Calculated properties

* orthorhombic CdAs (Pbca, no. 61), biaxial ε∥ = +1.6%, (001) plane: PBEsol longest center-to-vertex distance in the Cd coordination polyhedron 3.060 Å, out-of-plane strain normal to (001) -1.466 %
* LiCoHfO4 (Imma): PBE+U unit cell dimension a 5.850 Å, lattice parameter b 6.332 Å, c 8.283 Å